DFT results

formula; space group; system; theory; remark; result
bare Ag(111) surface; -; ordered monolayer of the phosphonic acid C11H25O3P (R-PO(OH)2 → RPO3H* + ½ H2, R = undecyl), coverage 3.47 molecules nm⁻², 1 per surface cell; optB88-vdW on rev-vdW-DF2 geometries; not checked against measurements; energy change per molecule on reaction of the gas with the uncoated surface (negative if energy is released) -2.39 eV
gaseous NbCl5(PMe3); -; name: pentachloro(trimethylphosphine)niobium; ωB97X-D3(BJ); -; "Hirshfeld charge on Nb 0.66 e; algebraically smallest Hirshfeld charge of an individual chlorine atom -0.20 e; most positive Hirshfeld charge on a single Cl atom -0.17 e; net Hirshfeld charge on the coordinated trimethylphosphine 0.28 e"
hexagonal ZnO; P63mc; wurtzite, equibiaxial tensile strain in the (10-10) plane, out-of-plane stress relaxed; DFT (r2SCAN); past the first instability in r2SCAN; "interatomic distance of the most elongated Zn-O neighbor pair at 14% applied biaxial strain 2.220 Å; interatomic distance of the most elongated Zn-O neighbor pair at 15% applied biaxial strain 2.281 Å; interatomic distance of the most elongated Zn-O neighbor pair at 16% applied biaxial strain 2.658 Å"
α-cristobalite SiO2(101) with 4.9 single silanols per nm²; -; "band of the bend of CH bonded to two C and Hf (the 6th highest in wavenumber of 6 such; 6 modes per cell) at the reacting site after the step O-H* + HfCp2Cl2 → O-Hf(C5H5)2Cl* + HCl, 1.6 nm² cell"; DFT-PBEsol; "such values missed their lab check in r2SCAN+rVV10; the product may have lower forms"; intensity-weighted mean harmonic frequency 813 cm^-1
amorphous GaZnO_x (Ga/Zn = 2/1); -; O atom (bonded to 1 Ga and 2 Zn at 1.85 to 2.02 Å), quenched structure 5, no defects; HSE06 on r²SCAN geometries; "such values missed their lab check; a learned potential made the glass"; C_Q(¹⁷O) 6.57 MHz
triclinic Ge4Se3S; P-1; Mg-for-Ge substitution (Mg_Ge), ordered alloy, 2i site coordinated by 1 S and 2 Se, mean distance 2.53 Å; r²SCAN+rVV10; -; Bader charge on Mg for defect charge state q = 0 1.66 e
ZrHfO4; Pc; La-Ta pair (La_Hf–Ta_Hf), ordered alloy, ground-state structure in each charge state; DFT (r2SCAN); "the supercell may bias an open shell's anisotropy; not checked against measurements"; "P_min (q = -1, EF at VBM), lowest principal value of the elastic dipole tensor Pij (P > 0 for expansion) 13.3 eV; elastic dipole P_mid (intermediate eigenvalue, positive for outward expansion of the crystal), charge -1, EF = VBM 18.3 eV; highest principal component of the elastic dipole tensor, P_max (charge state -1, Fermi level at the valence band maximum, positive for expansion of the host) 23.4 eV"
Si interface diffusion at the Rh(111) ∥ β-Si3N4(0001) CSL interface; -; domain-matched at 25:3 surface unit cells, 30° twist, Si3N4 carrying strains of 2% and 2%; DFT-PBEsol; "the same calculation in r2SCAN missed its lab check; an idealized interface"; "activation energy for diffusion along [-101] (including any defect formation energy) 3.15 eV; activation energy for diffusion along [1-21] (including any defect formation energy) 3.15 eV; activation energy difference relative to bulk diffusion, along the easiest direction -0.09 eV; activation energy in the easiest direction minus the bulk value, plus the segregation energy -0.95 eV"
am-HfO2 with 6.7 F per nm² of surface; -; etch step *HfF4 + HCl(g) → *HfF4-Cl + H (on 1 O), where Cl is shared with Hf (HCl splitting its H-Cl bond), one Hf at the site coordinated before the step to O at 1.96, 2.03 and 2.03 Å and F at 2.16, 2.18, 2.25 and 2.43 Å, 1.19 nm² simulation cell; RPBE//r²SCAN+rVV10; "not checked against measurements; one patch of a glass that a learned potential made; one site of one small amorphous model; the surface is metastable, as it has a lower form"; binding energy of the reactant on the surface before reaction (negative if bound) -0.18 eV
N(CH3)2-precovered (3.7 nm⁻²), Si-terminated Mo3Si(110) with adsorbed SiH3SiH2SiH2; -; slab cell with a surface area of 1.35 nm²; RPBE//rev-vdW-DF2; "the same calculation in rev-vdW-DF2 missed its lab check on clean surfaces; the layer rearranges into a higher form than its reference, and a lower one may exist; the search may have missed a lower arrangement of the layer"; formation energy ΔEf with respect to gaseous SiH4 and H2 -0.18 eV
reaction Si2H6* → 2 SiH3* on Rh(111) precovered with 2.5 Me-amd per nm²; -; 1.57 nm² cell, Me-amd: N,N'-dimethylacetamidinate; harmonic transition-state theory on RPBE//rev-vdW-DF2; "it may split as it lands; the path may rise further; only an estimate, as no saddle converged; further bonds break past the saddle; the reactant is unbound in this method, so this means little"; "log10 of the forward rate coefficient in s⁻¹ at 200 °C 8.6; log10 of the forward rate coefficient in s⁻¹ at 300 °C 9.1; log10 of the forward rate coefficient in s⁻¹ at 400 °C 9.5"
initially clean Au(111) after adsorption of 6.9 F atoms per nm²; -; reaction F(g) → F(surface), 0.87 nm² slab cell; RPBE//r²SCAN+rVV10; "r2SCAN+rVV10 missed its lab check; a rebuilt layer, which a real surface needn't reach"; ΔEr averaged over coverage from 0 to this value -2.35 eV